## formation of CH2CCHC(CH2)O* and O* from adsorbed CH2C(O)CHC(CH2)O on (010)-oriented ScSi with Sc/Si surface termination (Miller indices for c < a < b)
harmonic transition-state theory on r2SCAN+rVV10//rev-vdW-DF2 results
remark: the same calculation in rev-vdW-DF2 missed its lab check on barriers; the program warned about an electronic state
log10 of the reverse reaction rate per site in s⁻¹ at unit coverages and 300 °C: -2.5

## N atom transfer from adsorbed CH3N to the Si-terminated C54-TiSi2(111) surface, leaving CH3*
harmonic transition-state theory on rev-vdW-DF2 results
remark: this method missed its lab check on barriers; a lower minimum than the products' lies just after the saddle
log10 of the reverse reaction rate per site in s⁻¹ at unit coverages and 300 °C: -3.4

## reaction Ir(acac)(CO)2* → Ir(CH3C(O)CHC(CH2)O)(CO)2* + H* on Si-terminated IrSi(011) (axes b < a < c), acac: acetylacetonate
harmonic transition-state theory on RPBE//rev-vdW-DF2 results
remark: a bond is so stretched that an adsorbate may be little more than its pieces
log10 of the reverse reaction rate per site in s⁻¹ at unit coverages and 300 °C: 3.0

## C–H activation step 1,3-CHD(ad) → c-CH2CHCHCHCHCH(ad) + H(ad) on ruthenium (10-11), chd: 1,3-cyclohexadiene
harmonic transition-state theory on r2SCAN+rVV10//rev-vdW-DF2 results
remark: the same calculation in rev-vdW-DF2 missed its lab check on barriers
log10 of the reverse reaction rate per site in s⁻¹ at unit coverages and 300 °C: 5.5
log10 γ at 300 °C, γ = reaction probability per gas-surface collision: 0.0

## hydrogenation of the surface acac ligand to Hacac* by CH3CH2OH*, leaving CH3CH2O*, on Mo(110), Hacac: acetylacetone (enol), acac: acetylacetonate
harmonic transition-state theory on rev-vdW-DF2 results
remark: this method missed its lab check on barriers
log10 of the reverse reaction rate per site in s⁻¹ at unit coverages and 300 °C: 9.2

## dissociation of SiCl4* into SiCl3* and Cl* on Si-terminated hexagonal MoSi2(10-11)
harmonic transition-state theory on RPBE//rev-vdW-DF2 results
log10 of the reverse reaction rate per site in s⁻¹ at unit coverages and 300 °C: 0.7
log10 γ at 300 °C, γ = reaction probability per gas-surface collision: -15.3

## reaction CH4* → CH3* + H* on Al-terminated θ-CuAl2(001) precovered with 8.2 CH3 per nm², surface cell area 1.46 nm²
harmonic transition-state theory on rev-vdW-DF2 results
remark: this method missed its lab check on clean surfaces' barriers; the surface itself rearranges; the layer rearranges into a higher form than its reference, and a lower one may exist
log10 of the reverse reaction rate per site in s⁻¹ at unit coverages and 300 °C: 1.1

## the reaction SiN(CH3)2* → N(CH3)2* + Si* on Ni-terminated δ-Ni2Si(100) (axes b < a < c)
harmonic transition-state theory on rev-vdW-DF2 results
remark: this method missed its lab check on barriers; the surface itself rearranges
log10 of the reverse reaction rate per site in s⁻¹ at unit coverages and 300 °C: 6.9

## the reaction SiHBr2* → SiHBr* + Br* on Si-terminated TaSi2(10-12)
harmonic transition-state theory on RPBE//rev-vdW-DF2 results
remark: the surface itself rearranges; no saddle was found on the path
log10 of the reverse reaction rate per site in s⁻¹ at unit coverages and 300 °C: 6.6

## Co(CH2CHCH2)* dissociation to Co(CH2CHCH)* + H* on the CoAl(110) surface exposing both Al and Co
harmonic transition-state theory on optB88-vdW//rev-vdW-DF2 results
remark: the same calculation in rev-vdW-DF2 missed its lab check on barriers
log10 of the reverse reaction rate per site in s⁻¹ at unit coverages and 300 °C: 9.0

## surface reaction SiH3OC(CH3)(CHC(CH3)(O))_ads → acac_ads + SiH3_ads on Ir(111), acac: acetylacetonate
harmonic transition-state theory on RPBE//rev-vdW-DF2 results
remark: the path may rise further; the barrier may be far too high, as the path may not begin at the reactant's lowest pose; it probably has a faster way to split; only an estimate, as no saddle converged; further bonds break past the saddle
log10 of the reverse reaction rate per site in s⁻¹ at unit coverages and 300 °C: 6.5
log10 γ at 300 °C, γ = reaction probability per gas-surface collision: -9.8

## Co/Si-terminated CoSi(100): SiI2OC(CH3)(CHC(CH3)(O))* -> SiIOC(CH3)(CHC(CH3)(O))* + I*
harmonic transition-state theory on RPBE//rev-vdW-DF2 results
remark: close to its periodic image, so may depend on the cell's size; only an estimate, as no saddle converged
log10 of the reverse reaction rate per site in s⁻¹ at unit coverages and 300 °C: 10.4

## AlH(CH3)2F* → Al(CH3)2F* + H* on F-precovered, Al-terminated RuAl(100) (13.0 F/nm²), surface cell area 1.07 nm²
harmonic transition-state theory on optB88-vdW//rev-vdW-DF2 results
remark: the same calculation in rev-vdW-DF2 missed its lab check on clean surfaces' barriers; the layer rearranges into a higher form than its reference, and a lower one may exist; an adsorbed state may be short-lived; the surface itself rearranges; no saddle, and the path may rise further
log10 of the reverse reaction rate per site in s⁻¹ at unit coverages and 300 °C: 13.1

## reaction SiI3CH2CHCH2* → CH2CHCH2* + SiI3* on Si-terminated PtSi(011) (axes b < a < c)
harmonic transition-state theory on r2SCAN+rVV10//rev-vdW-DF2 results
remark: the same calculation in rev-vdW-DF2 missed its lab check on barriers; a pose with a barely broken bond is lower; a much lower path may exist; only an estimate, as no saddle converged
log10 of the reverse reaction rate per site in s⁻¹ at unit coverages and 300 °C: -6.4

## the reaction CCHC* → CHC* + C* on Rh(111) precovered with 13.9 O per nm², 1.01 nm² cell
harmonic transition-state theory on rev-vdW-DF2 results
remark: this method missed its lab check on clean surfaces' barriers; an adsorbed atom has sunk below the surface; the saddle has no imaginary mode on a rigid slab; the surface itself rearranges; the layer rearranges into a higher form than its reference, and a lower one may exist; the barrier may be too low, as DFT didn't follow the whole path
log10 of the reverse reaction rate per site in s⁻¹ at unit coverages and 300 °C: -7.8

## dissociation of SiI3N(C(CH3)(NCH(CH3)2))(CH(CH3)2)* into SiI2N(C(CH3)(NCH(CH3)2))(CH(CH3)2)* and I* on the Si-terminated CoSi2(111) surface
harmonic transition-state theory on r2SCAN+rVV10//rev-vdW-DF2 results
remark: the same calculation in rev-vdW-DF2 missed its lab check on barriers
log10 of the reverse reaction rate per site in s⁻¹ at unit coverages and 300 °C: -10.0
log10 γ at 300 °C, γ = reaction probability per gas-surface collision: -4.9

## surface reaction CH3C(C)CH2(ads) → CH2CC(ads) + CH3(ads) on Mo/N-terminated β-Mo2N(001)
harmonic transition-state theory on rev-vdW-DF2 results
remark: this method missed its lab check on barriers; the program warned about an electronic state
log10 of the reverse reaction rate per site in s⁻¹ at unit coverages and 300 °C: 4.1

## reaction Ti(Cp)* + H* → Ti* + CpH* on N/Ti-terminated TiN(100)
harmonic transition-state theory on RPBE//rev-vdW-DF2 results
log10 of the reverse reaction rate per site in s⁻¹ at unit coverages and 300 °C: 12.5

## AlFI2* dissociation to AlFI* + I* on the RhAl(110) surface exposing both Al and Rh
harmonic transition-state theory on r2SCAN+rVV10//rev-vdW-DF2 results
remark: the same calculation in rev-vdW-DF2 missed its lab check on barriers; a pose with a barely broken bond is lower
log10 of the reverse reaction rate per site in s⁻¹ at unit coverages and 300 °C: 10.4

## Al-terminated γ-TiAl(110) surface reaction Ti(CH3)Cl3* + Al(CH3CH(CH2)CH3)3* → Ti(CH3)Cl2* + Al(CH3CH(CH2)CH3)3Cl*
harmonic transition-state theory on RPBE//rev-vdW-DF2 results
remark: may include the slab's own magnetism; the saddle is only one stage's, and another may be higher; DFT didn't follow the whole path
log10 of the reverse reaction rate per site in s⁻¹ at unit coverages and 300 °C: 11.4

## Al(C2H5)3F(ads) → Al(C2H5)2F(ads) + C2H5(ads) on mixed-terminated (Al/Ir) IrAl(110)
harmonic transition-state theory on RPBE//rev-vdW-DF2 results
log10 of the reverse reaction rate per site in s⁻¹ at unit coverages and 300 °C: 1.8

## SiHF3* → SiF3* + H* on the Si-terminated Mo5Si3(110) surface
harmonic transition-state theory on RPBE//rev-vdW-DF2 results
remark: the saddle is mainly another motion than the bond's breaking
log10 of the reverse reaction rate per site in s⁻¹ at unit coverages and 300 °C: 4.3
log10 γ at 300 °C, γ = reaction probability per gas-surface collision: -7.1

## Ta(CH3)3Cl2* + AlH(CH3)2* → Ta(CH3)3Cl* + AlH(CH3)2Cl* step on the (110) surface of Al3Ta with Al termination
harmonic transition-state theory on optB88-vdW//rev-vdW-DF2 results
remark: the same calculation in rev-vdW-DF2 missed its lab check on barriers; DFT didn't follow the whole path
log10 of the reverse reaction rate per site in s⁻¹ at unit coverages and 300 °C: -4.4

## bond cleavage in Si3H8* yielding SiH3SiH2SiH2* and H* on the Ni/Si-terminated (111) facet of NiSi decorated with Si adatoms at 2.6 nm⁻², surface cell area 1.16 nm²
harmonic transition-state theory on RPBE//rev-vdW-DF2 results
log10 of the reverse reaction rate per site in s⁻¹ at unit coverages and 300 °C: -1.2
log10 γ at 300 °C, γ = reaction probability per gas-surface collision: -14.1

## BHCl(ads) → BCl(ads) + H(ads) on the Ni(111) surface
harmonic transition-state theory on RPBE//rev-vdW-DF2 results
log10 of the reverse reaction rate per site in s⁻¹ at unit coverages and 300 °C: 9.8

## Nb(CH3O)4(ads) → Nb(CH3O)3(ads) + CH3O(ads) on NbSi2(10-12) with Si termination
harmonic transition-state theory on RPBE//rev-vdW-DF2 results
remark: no saddle was found on the path
log10 of the reverse reaction rate per site in s⁻¹ at unit coverages and 300 °C: 7.3

## MoF5* → MoF4* + F* on the Si-terminated Mo3Si(110) surface
harmonic transition-state theory on RPBE//rev-vdW-DF2 results
remark: a bond is so stretched that an adsorbate may be little more than its pieces; further bonds break past the saddle
log10 of the reverse reaction rate per site in s⁻¹ at unit coverages and 300 °C: 2.5

## dissociation of adsorbed SiCl2I2 into SiClI2* and Cl* on Si-terminated t-WSi2(112) (tetragonal)
harmonic transition-state theory on rev-vdW-DF2 results
remark: this method missed its lab check on barriers; further bonds break past the saddle
log10 of the reverse reaction rate per site in s⁻¹ at unit coverages and 300 °C: 1.4
log10 γ at 300 °C, γ = reaction probability per gas-surface collision: 0.0